Computed values

compound & case & functional & effective coordination number of tantalum & average bond length lav of Ta [Å] & effective coordination number of hafnium & average bond length lav of Hf [Å] & effective coordination number of zirconium & average bond length lav of Zr [Å] \\
\hline
polar orthorhombic (Pca21) Hf0.5Zr0.5O2 with Sr on 6.25% of the cation sites and Ta on 12.5% of the cation sites & stress-free, one quasi-random Hf13Zr13Ta4Sr2O64 cell & r2SCAN+rVV10 & 6.4 & 2.040 & 6.6 & 2.129 & 6.6 & 2.142 \\